First-principles data

DFT-PBEsol predicts that rutile VO2 [P42/mnm] has a density of states N(E) averaged over approximately E_F ± 0.2 eV of 0.507 states/eV per atom, a spin polarisation of the electronic states near the Fermi level of 81.72 % and a maximum spin magnetic moment on a single atom of 0.861 μ_B.

TPSS predicts that BiVCl6 [R-3] has a density of states N(E) averaged over approximately E_F ± 0.2 eV of 0.729 states/eV per atom, a spin polarisation of the electronic states near the Fermi level of 100 % and a maximum spin magnetic moment on a single atom of 1.839 μ_B.

vdW-DF-C09 gives Pd3ScMg2 [P4/mmm, No. 123] a density of states N(E) averaged over approximately E_F ± 0.2 eV of 0.446 states/eV per atom.

DFT (LDA) gives Ru2BiO6 [P-31m] (+3% biaxial strain in the (0001) plane, other dimensions held) (remark: doubtful: the average over energy may be far from the value at the Fermi level itself, and can even change the other way) a density of states N(E) averaged over approximately E_F ± 0.2 eV of 0.778 states/eV per atom.

DFT (LDA) gives Au3Li2Gd [P4/mmm, No. 123] a density of states N(E) averaged over approximately E_F ± 0.2 eV of 0.531 states/eV per atom, a spin polarisation of the electronic states near the Fermi level of -14.12 % and a maximum spin magnetic moment on a single atom of 6.934 μ_B.

DFT-PBEsol predicts that AuSrGe2 [Cmcm, No. 63] (+1% biaxial strain in the (001) plane) has a density of states N(E) averaged over approximately E_F ± 0.2 eV of 0.378 states/eV per atom, an E_strained − E_unstrained of 0.705 meV per atom and an average of the two in-plane principal stresses (tension taken as positive) of 0.551 GPa.

rev-vdW-DF2 gives Al4SnRhSc [P4/mmm, No. 123] (+1% biaxial strain in the (100) plane) a density of states N(E) averaged over approximately E_F ± 0.2 eV of 0.357 states/eV per atom.

GAM predicts that FeNi3 [Pmmn, No. 59] (-3% biaxial strain in the (001) plane, other dimensions held) has a density of states N(E) averaged over approximately E_F ± 0.2 eV of 0.786 states/eV per atom, a spin polarisation of the electronic states near the Fermi level of -63.59 % and a maximum spin magnetic moment on a single atom of 2.874 μ_B. In the lab, unstrained FeNi3 (phase not stated) shows an ordered moment of 2.97 μB (for Fe, ordered alloy, order about 0.9 assumed, neutron diffraction).

SG4 predicts that YO3 [Cmcm, No. 63] has a density of states N(E) averaged over approximately E_F ± 0.2 eV of 0.159 states/eV per atom.

rSCAN gives ZnHg2S2Se [I4mm, No. 107] (on the lattice of Cd2ZnS2Se) a density of states N(E) averaged over approximately E_F ± 0.2 eV of 0.312 states/eV per atom.

DFT-PBEsol gives Rh2PuSi2 [I4/mmm, No. 139] (remark: not the ground state) a density of states N(E) averaged over approximately E_F ± 0.2 eV of 1.619 states/eV per atom, a spin polarisation of the electronic states near the Fermi level of 73.54 % and a maximum spin magnetic moment on a single atom of 5.004 μ_B.

DFT-r2SCAN predicts that Ta3Nb2Rh [P4/mmm] has a density of states N(E) averaged over approximately E_F ± 0.2 eV of 0.805 states/eV per atom.

DFT-PBEsol gives PtCePO [P4/nmm, No. 129] (at 16 GPa) a density of states N(E) averaged over approximately E_F ± 0.2 eV of 0.825 states/eV per atom.

DFT-PBEsol predicts that Zr3Ti3GaBi2 [P-62m] has a density of states N(E) averaged over approximately E_F ± 0.2 eV of 0.368 states/eV per atom.

rev-vdW-DF2 predicts that InW3 [P4/mmm, No. 123] has a density of states N(E) averaged over approximately E_F ± 0.2 eV of 0.543 states/eV per atom.

BLYP predicts that cubic perovskite NbSrO3 has a density of states N(E) averaged over approximately E_F ± 0.2 eV of 0.269 states/eV per atom.

LDA+SOC gives In2Ni3 [P-3m1, No. 164] a density of states N(E) averaged over approximately E_F ± 0.2 eV of 0.819 states/eV per atom.

DFT-PBEsol predicts that TaNb3Co2Si4 [C2] has a density of states N(E) averaged over approximately E_F ± 0.2 eV of 0.627 states/eV per atom, a Voigt–Reuss–Hill shear modulus of 138.0 GPa, a Young's modulus (Voigt–Reuss–Hill average) of 344.1 GPa, a Poisson's ratio (Hill) of 0.246, a polycrystalline longitudinal sound velocity of 7.036 km s⁻¹ and a S-wave velocity of the polycrystalline material of 4.082 km s⁻¹.

TM gives Hf4GaGeC2 [P-6m2] a density of states N(E) averaged over approximately E_F ± 0.2 eV of 0.331 states/eV per atom.

MS-PBEl gives Lu2BiO2 [I4/mmm] a density of states N(E) averaged over approximately E_F ± 0.2 eV of 0.109 states/eV per atom.

MS2 predicts that B2 AlPd [Pm-3m, No. 221] has a density of states N(E) averaged over approximately E_F ± 0.2 eV of 0.316 states/eV per atom and a ⟨v_F⟩ of 9.837 10⁵ m/s.

GAM gives Ga4InN4Sb [Cm, No. 8] (remark: doubtful) a density of states N(E) averaged over approximately E_F ± 0.2 eV of 0.164 states/eV per atom.

BEEF-vdW predicts that Pd3Cu3Ga2 [Pmmm] has a density of states N(E) averaged over approximately E_F ± 0.2 eV of 0.311 states/eV per atom.

DFT-HSE06 predicts that ordered Ta0.75Nb0.25Ru [I4/mmm, No. 139] (+1.6% uniaxial strain along [110]) has a density of states N(E) averaged over approximately E_F ± 0.2 eV of 0.603 states/eV per atom.